First-principles data

freestanding (0001)-oriented film of wurtzite ZnO (P63mc, 7 cation layers thick), 2×2 cell, with 2 × (OH⁻ added on the positive face and H⁺ added on the negative face), doped with 2 N for O and 1 O vacancy per 36 Å² cell, dopants in the middle layers by one-shot HSE06 on r²SCAN+rVV10 orbitals and geometries (remark: not checked against measurements; unsure, as the film's gap is nearly or fully closed in r2SCAN+rVV10) => ΔE_sol (reactant NH₃, product H₂O) 3.074 eV per N
a-InGaO (In:Ga = 1:2), metal atom (of those within 4 Å) whose 1s level changes most at interstitial H (charge +1) by LAK ΔSCF on r²SCAN geometries (remark: not checked against measurements; a learned potential made the glass; without the cell's charged background, about 0.2 eV higher per unit of positive charge; some sites aren't minima in HSE06; some sites include a lasting rearrangement of the glass) => site-averaged In 3d CLS (11 In sites, site BE minus mean In BE in the defect-free film) 0.11 eV, min. ΔBE(In 3d) (11 In sites, vs. mean In BE of the defect-free film) -0.22 eV, In 3d core-level binding energy shift relative to the In average in the defect-free film (maximum over 11 sites where the atom is In) 0.56 eV, In 3d ⟨ΔE_b⟩ over the 3 sites with bonds to 5 O (zero at the mean In binding energy of the film without defects) 0.24 eV, In 3d ⟨ΔE_b⟩ over the 7 sites with bonds to 6 O (zero at the mean In binding energy of the film without defects) 0.01 eV
restructured clean m-ZrO₂(001) after adsorption of 5.6 HF molecules per nm², 1.07 nm^2 surface supercell by r²SCAN+rVV10 (remark: a rebuilt layer, which a real surface needn't reach) => initial-state mean Bader charge of the surface zirconium atoms that go on to bond 1 added F 2.60 e, mean atoms-in-molecules (AIM) Bader charge after the modification for surface Zr having 1 added F in its coordination shell 2.68 e, d_bb(Zr–O), mean over intact back bonds, before modification, surface Zr bonded to 1 added F 2.108 Å, final mean length of surviving Zr–O back bonds at surface Zr coordinated by 1 added F 2.130 Å
4H-SiC, pair made of aluminum on the silicon site and the oxygen interstitial (Al_Si–Oᵢ), ground-state structure at each charge state q by r2SCAN (remark: not checked against measurements) => relaxation volume of the defect with charge -1, electron chemical potential at the VBM 13.8 Å^3, relaxation volume of the defect with charge -1, electron chemical potential at the CBM 13.5 Å^3, slope of defect formation energy vs. (001) biaxial tensile strain, charge state -1, Fermi level at VBM -438 meV/%, strain derivative of the defect formation energy for uniaxial stress along [100] (tensile strain positive), charge state -1, E_F at the VBM, minimum over defect orientations -246 meV/%, max. dE_f/dε over orientations (uniaxial stress ∥ [100], tensile ε > 0, q = -1, E_F = E_VBM) -35 meV/%
bixbyite In₂O₃, pair made of aluminum on the indium site and magnesium on the indium site (Al_In–Mg_In), charge 0, spin 1/2, on the In site with 6 O at a mean 2.18 Å and the In site with 6 O at a mean 2.19 Å, about C1 symmetry, nucleus: O with 1 Al at 1.93 Å, 2 In at 2.25 to 2.26 Å and 1 Mg at 2.28 Å, 2.54 Å from the atom with the most spin by DD-PBE0 on HSE06 geometries (remark: a lower, rearranged state exists) => ¹⁷O Fermi contact term -22.3 MHz, electron–nuclear dipolar coupling constant T for ¹⁷O (A∥ = A_iso + 2T) -24.4 MHz, e²qQ/h for ¹⁷O -3.65 MHz, net unpaired spin inside the atomic Voronoi polyhedron 0.146 electrons
a-Si₃N₄ with F and NH after structural rearrangement, one impact of a neutral 25 eV He atom, along the normal, straight-in line passing 1.77 Å from H (z = +0.7 Å) and 1.30 Å from N (z = 0), z from the top, slab at 0 K, when the projectile feels its largest force by r²SCAN+rVV10 on r²SCAN geometries (remark: not checked against measurements; one trajectory, not a mean; a learned potential made the glass) => potential energy change ΔE_pot from the resting slab and far-off projectile 13.83 eV
diamond(100)-(2×1), with one H on each dimer atom, after adsorbing 15.8 O per nm², reaction O(g) → O(surface), 1.01 nm² cell by RPBE//r²SCAN+rVV10 (remark: r2SCAN+rVV10 missed its lab check on metals) => ΔE_r averaged over coverage from 0 to this value -4.08 eV
alpha-Al₂O₃, rhodium interstitial (Rhᵢ), charge 0, spin 1/2, about C1 symmetry, nucleus: O with 4 Al at 1.89 to 2.01 Å and 1 Rh at 2.41 Å, 2.41 Å from the atom with the most spin by DD-PBE0 on HSE06 geometries (remark: the sign means little, as η is near 1) => e²qQ/h for ¹⁷O -1.60 MHz
α-quartz SiO₂(10-10) at 7.6 vicinal silanol groups/nm², etch step (*O)3SiF + HF(g) → (*O)2SiF2 + *OH (HF breaking the Si-O back bond), supercell cross-section 1.31 nm² by r²SCAN+rVV10 => E_HOMO (slab, before reaction, vs. vacuum) -8.35 eV, energy of the lowest unoccupied state of the initial slab, referenced to vacuum -2.05 eV, Δμ_z per cell (TS − initial surface, z pointing out of the surface) -0.14 e Å
gas-phase dissociative electron attachment e⁻ + MnCp(CO)2(N2) → Mn(CO)2(N2)⁻ + Cp by B2GP-PLYP-D3(BJ)//ωB97X-D3(BJ) (remark: not checked against measurements; the double hybrid and the other functionals disagree; a ground state's spin is unsure) => thermochemical reaction threshold ΔE(0 K) 5.26 eV
a-InGaO (In:Ga = 1:5), Ga atom (bonded to 4 O; 3.47 Å from the defect) at interstitial H (charge -1; as H on metal; nearest metals Ga at 1.6 Å, Ga at 2.9 Å, In at 3.4 Å, In at 3.4 Å and Ga at 3.5 Å) by r2SCAN (remark: not checked against measurements; a learned potential made the glass; usually not the lowest form at this charge; without the cell's charged background, about 0.2 eV higher per unit of positive charge; with the core hole its sign may differ) => initial-state gallium 1s core-electron binding energy minus its mean value in the film without defects -0.17 eV, change in the atom's initial-state Ga 1s binding energy on introducing the defect 0.03 eV
the gas-phase protolysis NbCl2F3 + HCl → NbCl3F2 + HF by transition-state theory with Eckart tunneling on CCSD(T)//ωB97X-D3(BJ) (remark: the same calculation in ωB97M-V missed its lab check on rates; its basis overbinds saddles with such heavy atoms, so the barrier is probably too low) => log10 k at 100 °C (high-pressure limit, k in cm³ molecule⁻¹ s⁻¹) -17.4, log10 k at 200 °C (high-pressure limit, k in cm³ molecule⁻¹ s⁻¹) -16.5, log10 k at 300 °C (high-pressure limit, k in cm³ molecule⁻¹ s⁻¹) -16.0, log10 k at 400 °C (high-pressure limit, k in cm³ molecule⁻¹ s⁻¹) -15.5
NiAl(110) surface carrying 4.3 Br atoms per nm² on its terrace, etch step *NiBr + *Br → NiBr2(g) (the Ni is an adatom, and takes Br from the terrace), 0.92 nm^2 surface supercell by r²SCAN+rVV10 (remark: not checked against measurements; a structure isn't fully relaxed) => energy change of the surface reaction up to the adsorbed products, without desorption 0.07 eV
AlMe2(OiPr) adsorbed on aminated monoclinic HfO2(001), with 3.8 bridging NH2 and 3.8 bridging OH per nm², coverage 0.95 per nm², intact by RPBE-D3//r²SCAN+rVV10 (remark: not checked against measurements; counts from the monomer, though the vapour can be largely dimers; the surface is metastable, as it has a lower form) => adsorption energy (negative if bound) -1.99 eV
bixbyite Y₂O₃, nickel on the yttrium site (Ni_Y), 6-coordinate Y site, mean Y–O bond length 2.28 Å, spin-only moments 1 μB (charge 0) and 2 μB (charge -1) by HSE06 => (0/-1) acceptor level above the valence band 1.33 eV, (0/-1) acceptor level below the conduction band 4.33 eV
gas-phase ligand exchange between IrH₃F₃ and SiH₄ to form IrH₄F₂ and SiH₃F by ωB97X-D3(BJ) (remark: a species has a lower, rearranged form; a species is a high-lying quartet, not what would really form) => ΔS of reaction at 1 bar and 298 K 21.6 J/(mol K), ZPE correction to ΔH_rxn -2.1 kJ mol⁻¹